HSE06-D3(BJ)//r2SCAN+rVV10 run on (10-14) surface of FeCl2, reaction Fe* + 2 Cl* + TMEDA(g) → Fe vacancy + FeCl2(TMEDA)(g) (TMEDA = tetramethylethylenediamine) at a top Fe atom (originally bonded to 5 Cl), surface unit cell of 1.50 nm² (remark: not checked against measurements; includes a rearrangement of the surface; the vacancy's form may be peculiar to r2SCAN+rVV10) finished: overall reaction energy per atom removed = 1.37 eV
HSE06-D3(BJ)//r2SCAN+rVV10 with a CCSD(T) cluster correction run on (101) face of α-cristobalite (SiO2) bearing 4.9 single silanols (≡Si–OH) per square nanometre, reaction O-GaEt(OH)* + H2O → O-Ga(OH)2* + C2H6 (co-reactant's ligand exchange; following O-H* + GaEt3 → O-GaEt2* + C2H6 and then O-GaEt2* + H2O → O-GaEt(OH)* + C2H6; the grafted Ga is bonded to one O and one OH of the surface), 1.63 nm² surface cell (remark: r2SCAN+rVV10 missed its lab check on barriers; a higher saddle may lie on the way) finished: activation barrier (from the adsorbed state) = 2.12 eV, transition-state energy (relative to the separated reactants) = 1.16 eV, reverse barrier (from an intermediate) = 2.09 eV
HSE06-D3(BJ)//r2SCAN+rVV10 run on clean GaN(10-10) surface, reaction Ga(CH3)3(g) → Ga(CH3)2* + CH3* (dissociative adsorption; Ga(CH3)2 goes to the N atom and CH3 to the B atom) at two bonded surface atoms (bare B and bare N), surface cell area 1.32 nm² (remark: not checked against measurements) finished: adsorption energy before reaction (negative if bound) = -1.55 eV, reaction energy (from the separated reactants to the product) = -1.34 eV
B3LYP-D4/C-PCM run on first transition state in the aqueous cleavage of the Si-O bond of Si(CH3)2(OH)-OSi(OH)3 (a cluster model of a low-k organosilicate) by two HF, 3 further explicit waters, etchant at 1 mol/L, its parts already together, associative path; at this point: Si-F forms finished: Si-O distance (bond to the leaving group) = 1.639 Å, magnitude of the imaginary frequency = 86 cm-1, Si-F distance (forming bond) = 2.475 Å, angle between the forming bond and the bond to the leaving group = 79 degrees
r2SCAN on HSE06 geometries run on wurtzite GaN (P63mc), Be on Ga's site next to Fe on Ga's site, charge 0, spin 3, about C1 symmetry, nucleus: Ga with 4 N at 1.93 to 1.95 Å, 5.52 Å from the atom with the most spin (remark: a state with opposed spins is lower; not HSE06's ground state; the isotropic part lacks core polarization; in a test radical the isotropic part was over 25% off the all-electron value) finished: isotropic ⁶⁹Ga hyperfine coupling a = -16.4 MHz, axial ⁶⁹Ga hyperfine coupling b (A∥ = a + 2b) = 0.20 MHz
HSE06-D3(BJ)//r2SCAN+rVV10 with a ωB97M-V cluster correction run on (0001)-oriented β-Si3N4 covered by NH2 and NH species at respective areal densities of 6.0 and 6.0 per nm², etch step (*N)2(*NH)Ge(NH2) + HCl(g) → (*N)2(*NH)GeCl + NH3(g) (HCl replacing NH2; Ge in place of the reacting Si atom), 1.50 nm² supercell (remark: not checked against measurements) finished: reaction energy (from the separated reactants to the separated products) = -0.65 eV, reaction energy (from the separated reactants to the adsorbed products, before desorption) = -0.91 eV, desorption energy of the gaseous product = 0.26 eV
r2SCAN-D4/SMD//B3LYP-D4 with no outer waters and a literature proton hydration energy run on the aqueous equilibrium [Bi(C5H7O2)(H2O)6]²⁺ ⇌ [Bi(C5H7O2)(OH)(H2O)2]⁺ + 3 H2O + H⁺, ligand, in any protonation state: acetylacetonate (remark: the same calculation in ωB97M-V/SMD missed its lab check; the method's mean absolute error on like measurements is 4.0 log units) finished: pKa at 25 °C = -0.5
HSE06 hybrid DFT run on wurtzite AlN (P63mc), carbon–hafnium defect pair (CN–HfAl), charge -1, spin 1/2, about Cs symmetry, nucleus: Hf with 1 C at 2.05 Å and 3 N at 2.06 to 2.14 Å, part of the defect and with the most spin (remark: hardly checked against measurements for such a metal; the orbital term is left out, and may be large; the isotropic part lacks core polarization) finished: isotropic ¹⁷⁷Hf hyperfine coupling a = 89.0 MHz, axial ¹⁷⁷Hf hyperfine coupling b (A∥ = a + 2b) = 23.4 MHz
PBE0-D3(BJ) on r2SCAN+rVV10 geometries run on amorphous TiSi2O6, one H2O molecule (remark: not checked against measurements; a learned potential made the glass; in some cells one of the path's saddles is unconfirmed, so the barrier may be too low, or a lower path may be missing) finished: barrier to permeation (highest point of the easiest path through the glass, relative to the free gas, median over 5 cells) = 0.19 eV, barrier to diffusion (highest point of the easiest path through the glass, relative to the lowest site, median over 5 cells) = 1.22 eV
transition-state theory on r2SCAN+rVV10 run on organosilicate glass (SiCOH) with one methyl group to each Si (modelled as Si22C22O33H66), reaction Si-CH3 + HBr → Si-Br + CH4 of one molecule with one Si-CH3 bond, at one 1.85 Å bond picked for a low transition state, with the attacked Si bonded to 2 O and 2 C, and the leaving C to 3 H and 1 Si at angles of 111°, 111° and 113° to the bond (remark: not checked against measurements; the glass is a bond-switching model; may be several orders of magnitude too high; no tunnelling or back reaction) finished: log10 of the rate constant in s⁻¹ (once the molecule is beside the bond, 25 °C) = -10.6, log10 of the rate per bond in s⁻¹ (in equilibrium with the gas at 1 bar, 25 °C) = -12.8
harmonic transition-state theory on rev-vdW-DF2 run on reaction Si3H8* → SiH3SiH2* + SiH3* on Ni-terminated δ-Ni2Si(100) (axes b < a < c) precovered with 5.7 CO per nm², 1.05 nm² surface supercell (remark: this method missed its lab check on clean surfaces' barriers; the layer rearranges into a higher form than its reference, and a lower one may exist; the barrier may be too high, as the path starts above the reactants' lowest state) finished: log10 of the backward rate constant in s⁻¹ (300 °C, per site at unit coverages) = -7.0
DFT (PBEsol) run on wurtzite GaN with Ca on 8.33% of the cation sites and Ti on 8.33% of the cation sites, (0001) film at 0% biaxial strain, one quasi-random Ga40Ca4Ti4N48 cell (remark: the same calculation in r2SCAN+rVV10 missed its lab check) finished: optical permittivity perpendicular to c = 6.30, optical permittivity along c = 6.58
HSE06 ΔSCF on r2SCAN geometries run on amorphous In-Ga-Zn oxide (In:Ga:Zn = 3:1:1), O atom (neighbours In at 2.14 Å (which has 6 O), In at 2.20 Å (6 O), In at 2.20 Å (5 O), In at 2.24 Å (6 O)), defect-free, quenched sample 6 (remark: not checked against measurements; a learned potential made the glass) finished: core-level O 1s binding-energy shift (relative to its element's mean in the defect-free film) = 0.28 eV
r2SCAN with semicore states run on amorphous Ga-Zn oxide (Ga:Zn = 1:2), Ga atom (bonded to 4 O at 1.82 to 1.86 Å) (the lower in coupling of 2 such), defect-free, quenched sample 7 (remark: such values missed their lab check; a learned potential made the glass) finished: quadrupole coupling C_Q of ⁷¹Ga = 10.0 MHz
r2SCAN+rVV10 with HSE06 band edges run on 2H-MoSe2 (P63/mmc), cobalt interstitial (Co_{i}) (remark: a lower state may be missing; a charge may not be stable) finished: zero phonon line (hole capture at charge 0) = 0.76 eV, relaxation energy (hole capture at charge 0) = 0.18 eV, mean phonon energy (hole capture at charge 0) = 28 meV, lower bound on the Huang Rhys factor (hole capture at charge 0) = 6.3, classical barrier to nonradiative capture (hole capture at charge 0) = 0.47 eV, emission width at 300 K (hole capture at charge 0) = 0.24 eV
r2SCAN meta-GGA run on S at the coincidence interface of Cu(111) with W(110), one solute atom per 1.11 nm², matched at 10:8 surface cells, rotated by 5.3°, W strained by -0.3% and -2.3% (remark: not checked against measurements; an idealized interface, with no sites tried inside the W) finished: segregation energy from a substitutional site in bulk Cu (negative if bound) (most stable site) = -0.58 eV
r2SCAN with HSE06 band edges run on Si2CN4 (Aea2), Sb on C's site (remark: this method missed its lab check) finished: highest stable charge = 1 e
rev-vdW-DF2 run on uncovered (110) face of molybdenum, band of the bend of CH bonded to two C and Mo (the lower in wavenumber of 2 such; one mode per cell) at the reacting site before the step C5H5* + H* → CpH (earlier: CpH dissociates at a bond to H), 1.1 nm² supercell (remark: such values missed their lab check in r2SCAN+rVV10) finished: harmonic wavenumber = 662 cm-1
HSE06 hybrid DFT run on near-interfacial V_O defect with one Cl atom added, a-HfO2 on a-SiO2, depth in a-HfO2 = 1.2 Å, relative to interface 1 (remark: one site in one model; the glass itself may hold the carrier; includes a wider rearrangement of the stack; this method missed its lab check) finished: transition level above valence band of amorphous HfO2 (+1/-1) = 4.84 eV
DFT (PBEsol) run on diffusion of the pair of substitutional Sn and a vacancy on Al sites along the (211) twin boundary in θ-CuAl2 (remark: not checked against measurements) finished: segregation energy from the same defect in bulk CuAl2 (negative if bound) = -0.74 eV
ωB97M-V/SMD//B3LYP-D4 run on first intermediate in the aqueous cleavage of the Si-N bond of Si(OSiH3)(NH2)2-NHSiH3 (a cluster model of silicon oxynitride) by HF with H3PO4, 3 further explicit waters, etchant at 1 mol/L, its parts already together, associative path; at this point: adduct finished: Si-N Wiberg bond order (bond to the leaving group) = 0.73, intrinsic atomic orbital charge on the central Si = 1.81 e, intrinsic atomic orbital charge on the leaving N = -1.15 e, Si-F Wiberg bond order (new bond) = 0.48
DD-PBE0 on HSE06 geometries run on ordered Hf0.5Zr0.5O2 (Pc), magnesium–silicon defect pair (MgHf–SiHf), polar orthorhombic phase, Hf and Zr in alternate (001) planes, charge -1, spin 1/2, about C1 symmetry, nucleus: Hf with 7 O at 2.04 to 2.20 Å, 2.04 Å from the atom with the most spin (remark: this charge is never the stable one; the isotropic part lacks core polarization) finished: isotropic ¹⁷⁷Hf hyperfine coupling a = -25.2 MHz, axial ¹⁷⁷Hf hyperfine coupling b (A∥ = a + 2b) = 0.53 MHz
r2SCAN-D4//ωB97X-D3(BJ) run on the reactant complex of the gas-phase ligand exchange InHF2 + AlH3 → InH2F + AlH2F, singlet (remark: not checked against measurements) finished: enthalpy at 298 K relative to the separated reactants = -77.6 kJ/mol
DFT (PBEsol) run on titanium nitride TiN (Fm-3m), W randomly substituted for Ti, Ti-site fraction 24%, overall site fraction 12.0/100 finished: density = 8.27 g/cm³, volume change from the perfect crystal with as many sites (uncertain by 0.5 points or more) = 1.7 %